Calculated properties

We ran PBE on monoclinic Ag<sub>2</sub>Cu<sub>3</sub>InSn<sub>2</sub> (#6) (-1% [010] uniaxial strain) and found that its calculated band gap is 0.00 eV.